Calculated properties

SrPt3P (Pm), neutral Sr-on-Pt antisite defect (12-fold site), 30-atom supercell, elemental reference states / PBEsol / defect formation energy: 0.80 eV
UBiTe (P4/nmm), neutral U-on-Bi antisite, 24-atom cell, from the pure elements / MACE-MPA-0 (machine-learned potential) / defect formation energy: 1.33 eV
ThPdPb (F-43m), neutral Pd vacancy, 24-atom supercell, elemental reference states / PET-MAD-S 1.6 (machine-learned potential) / defect formation energy: 1.54 eV
K2NiPbN6O12 (Fm-3), neutral K vacancy, 44-atom supercell, elemental reference states / r2SCAN / defect formation energy: 3.92 eV
H2CuSeO5 (P-1), neutral interstitial F, 36-atom supercell, elemental reference states / HSE06 (remark: doubtful: it includes the strain energy of another functional's geometry) / defect formation energy: 1.26 eV
Sn3Ge2Si3 (Pmm2), neutral Sn-on-Ge antisite defect (site 1 of 2), 32-atom supercell, elemental reference states / AM05 (remark: doubtful: it includes the strain energy of another functional's geometry) / defect formation energy: 0.11 eV
Zr2TiGeO8 (C222), neutral Zr vacancy, 48-atom cell, from the pure elements / r²SCAN+D3(BJ) / defect formation energy: 16.67 eV
TiW (R3), neutral interstitial H, supercell of 32 atoms, under tungsten-rich conditions / r²SCAN+D3(BJ)-ATM (remark: doubtful: it includes the strain energy of another functional's geometry) / defect formation energy: -0.75 eV
Ba3CaSn2O9 (P-3m1), neutral Ba vacancy (site 1 of 2), 30-atom supercell, elemental reference states / r²SCAN+D3(BJ) / defect formation energy: 10.77 eV
MnGa2O4 (I-4), neutral Ga vacancy (site 1 of 2), 35-atom supercell, elemental reference states / PBEsol / defect formation energy: 4.32 eV
Ag7Sn (Fm-3m), neutral Ag interstitial, supercell of 32 atoms, under tin-rich conditions / BEEF-vdW (remark: doubtful: it includes the strain energy of another functional's geometry) / defect formation energy: 4.03 eV
Ca2Pt4SnSi3 (P-4m2), neutral Si vacancy (5-fold site), 30-atom cell, from the pure elements / BLYP (remark: doubtful: it includes the strain energy of another functional's geometry) / defect formation energy: 1.28 eV